BiSb in R3m, uniaxial [0001] strain of +1.5% / LDA / V/N: 31.6 Å^3/atom
Cs$_4$LiFeBr$_8$ in P4/mmm / PBEsol / formation energy: -1.42 eV atom⁻¹
VW2MoS8 in P-6m2 / PBE+D3(BJ) / formation energy: -0.97 eV atom⁻¹
Ag2PdSn in Pm, +2% biaxial strain in the (001) plane, other dimensions held / SevenNet-l3i5 (machine-learned potential) / E$_{strain}$: 8.500 meV atom⁻¹ / mean in-plane normal stress in the tension-positive convention: 3.473 GPa
ordered Sb$_2$Se$_{1.5}$Te$_{1.5}$ in Pmn2$_1$, (010)-plane biaxial strain: +1%, cell clamped out of plane / PBE+D3(BJ) / harmonic mean of the directional hole effective masses: 0.808 mₑ / E$_{strain}$: 1.570 meV atom⁻¹ / mean in-plane normal stress in the tension-positive convention: 0.892 GPa
CaMg$_2$Bi$_2$ in P$\bar{3}$m1 / SevenNet-l3i5 (machine-learned potential) (remark: without LO-TO splitting) / maximum zone-center phonon frequency (no LO-TO splitting): 191 cm-1
ordered GaSe$_{0.75}$S$_{0.25}$ in P3m1 / PBE+D3(BJ) / V/N: 23.7 Å^3/atom
CsTlSnF$_6$ in P3m1 / HSE06 / calculated lowest direct bandgap: 6.397 eV
IrCo$_3$GeSi$_3$ in R3 / r²SCAN / lowest zone-center optical phonon frequency (negative if imaginary): 135.4 cm-1
In2NiF4 in I4/mmm / r²SCAN (remark: not the ground state) / magnetic moment: 0.29 μB per atom
ZrO$_2$ in P4$_2$/nmc, +3% [110] uniaxial strain, lateral dimensions fixed / PBEsol (remark: doubtful) / harmonic mean of the directional hole effective masses: 1.364 mₑ
PtRu$_2$Ni in P$\bar{6}$m2 / PBE / V/N: 13.7 Å^3/atom